Calculated properties

Q: What does DFT (r2SCAN) give for TlTaO3 [P4mm, #99]?
A: The computed band gap is 2.60 eV.